Calculated properties

DFT-PBEsol predicts that Li2B2Se3S in C2, monoclinic has a volume of 16.6 Å³ per atom. PET-OMat-S+D3(BJ) (machine-learned potential) predicts that Ga2Ge2TeS in P2/m, monoclinic has a volume of 24.8 Å³ per atom. PET-MAD-S 1.6 (machine-learned potential) predicts that NaAg2Tl3S6 in C2/m, monoclinic has a volume of 21.3 Å³ per atom. DFT-r2SCAN gives Cu2RuPtZn in C2, monoclinic a volume of 13.2 Å³ per atom. DFT-PBEsol predicts that Sc3RhAu2 in P4/mmm, tetragonal has a volume of 18.0 Å³ per atom. DFT-r2SCAN predicts that Ba2Sr2PdAu3 in Pmm2, orthorhombic has a volume of 31.0 Å³ per atom. DFT-PBEsol gives VAu3 in P4/nmm a volume of 16.1 Å³ per atom. DFT-PBEsol gives In2BiSb in P-4m2, tetragonal a volume of 36.3 Å³ per atom. EAM (force field) predicts that CuAl6 in I4/mmm has a volume of 15.0 Å³ per atom. PET-MAD-S 1.6 (machine-learned potential) predicts that TaNb2W3 in P2/m, monoclinic has a volume of 16.9 Å³ per atom. PET-OMAD-S (machine-learned potential) predicts that NaSe in P63/mmc, hexagonal has a volume of 24.7 Å³ per atom. MACE-MPA-0 (machine-learned potential) gives SrAs2Se3S in P1 a volume of 29.8 Å³ per atom. r2SCAN+D3(BJ)-ATM predicts that TiNb10 in C2/m has a volume of 17.7 Å³ per atom. rev-vdW-DF2 predicts that SiSbTe3 in R-3, rhombohedral has a volume of 32.1 Å³ per atom. DFT-r2SCAN gives MgY3Pd2CuAl2 in Amm2, orthorhombic a volume of 20.2 Å³ per atom. MACE-MPA-0 (machine-learned potential) predicts that InAlSb2 in P3m1 has a volume of 33.0 Å³ per atom.